DFT results

formula & symmetry & theory & result \\
\hline
tetragonal Li$_2$Pt$_2$B & #127 & r²SCAN & share of sunlight that a flat surface absorbs 55 %; plasmonic quality −ε1/ε2 at 633 nm 0.00; reflectance at 633 nm 26 %; transmittance of daylight through a film 10 nm thick 52 % \\
Hf3CBi & Cmcm & r²SCAN & share of sunlight that a flat surface absorbs 48 %; plasmonic quality −ε1/ε2 at 633 nm 0.00; reflectance at 633 nm 49 %; share of daylight that a film 10 nm thick passes 33 % \\
tetragonal Ca$_2$Bi$_5$Sb & #123 & r²SCAN & share of sunlight that a flat surface absorbs 23 %; plasmonic quality −ε1/ε2 at 532 nm 1.08; reflectance at 532 nm 73 %; transmittance of daylight through a film 10 nm thick 22 %; contrast of the reflectance between polarisations at 532 nm 5 points; ratio of the second-greatest to the greatest of the three principal plasma energies 0.94 \\
tetragonal YOs$_2$Si$_2$ & #139 & r²SCAN+rVV10 & share of sunlight that a flat surface absorbs 47 %; plasmonic quality −ε1/ε2 at 633 nm 0.00; reflectance at 633 nm 41 %; transmittance of daylight through a film 10 nm thick 45 %; contrast of the reflectance between polarisations at 633 nm 15 points; ratio of the second-greatest to the greatest of the three principal plasma energies 0.80 \\
LiAuSn & P63/mmc & r²SCAN+rVV10 & share of sunlight that a flat surface absorbs 30 %; plasmonic quality −ε1/ε2 at 1064 nm 0.93; reflectance at 1064 nm 72 %; transmittance of daylight through a film 10 nm thick 20 %; contrast of the reflectance between polarisations at 1064 nm 32 points \\
cubic Y$_4$PdTe$_4$ & #215 & r²SCAN & share of sunlight that a flat surface absorbs 48 %; plasmonic quality −ε1/ε2 at 633 nm 0.33; reflectance at 633 nm 35 %; transmittance of daylight through a film 10 nm thick 75 %; contrast of the reflectance between polarisations at 633 nm 0 points; ratio of the second-greatest to the greatest of the three principal plasma energies 1 \\
V3CAs & Cmcm & r²SCAN & share of sunlight that a flat surface absorbs 41 %; plasmonic quality −ε1/ε2 at 532 nm 0.18; reflectance at 532 nm 55 %; transmittance of daylight through a film 10 nm thick 22 %; contrast of the reflectance between polarisations at 532 nm 7 points; ratio of the second-greatest to the greatest of the three principal plasma energies 0.97 \\
tetragonal SrGa$_3$Ge & #107 & r²SCAN & share of sunlight that a flat surface absorbs 37 %; plasmonic quality −ε1/ε2 at 250 nm 1.07; reflectance at 250 nm 65 %; transmittance of daylight through a film 10 nm thick 17 % \\
Cu4Te4I & Immm & r²SCAN+rVV10 & share of sunlight that a flat surface absorbs 49 %; plasmonic quality −ε1/ε2 at 633 nm 0.99; reflectance at 633 nm 47 % \\
anti-CdI2-type Ag$_2$O & - & r²SCAN+rVV10 & share of sunlight that a flat surface absorbs 49 %; plasmonic quality −ε1/ε2 at 633 nm 0.28; reflectance at 633 nm 42 %; contrast of the reflectance between polarisations at 633 nm 7 points \\
monoclinic Ba$_2$MgGa$_3$ & #8 & r²SCAN & share of sunlight that a flat surface absorbs 46 %; plasmonic quality −ε1/ε2 at 300 nm 0.84; reflectance at 300 nm 58 %; transmittance of daylight through a film 10 nm thick 19 %; contrast of the reflectance between polarisations at 300 nm 14 points \\
orthorhombic YCu$_2$ & #74 & r²SCAN & share of sunlight that a flat surface absorbs 32 %; plasmonic quality −ε1/ε2 at 555 nm 0.91; reflectance at 555 nm 63 %; transmittance of daylight through a film 10 nm thick 40 %; contrast of the reflectance between polarisations at 555 nm 9 points; ratio of the second-greatest to the greatest of the three principal plasma energies 0.74 \\